crystal & space group & case & method & result \\
\hline
Ir2Co & C2/m & (001) slab, 12.0 Å film & DFT-r2SCAN & density of states within about 0.2 eV of the Fermi energy 1.054 states/eV per atom; spin polarisation near the Fermi level -6.54 %; maximum local spin moment 2.109 μ_B \\
potassium monophosphide & P2_12_12_1 & silicon incorporated on the phosphorus sublattice (6-fold site), 1 in 16 & DD-r²SCANH & calculated largest eigenvalue gap in the neighborhood of the Fermi level 1.417 eV; calculated energy of the lowest unoccupied state relative to the highest occupied state 1.417 eV; M_tot per cell 1 μ_B; maximum local spin moment 0.218 μ_B \\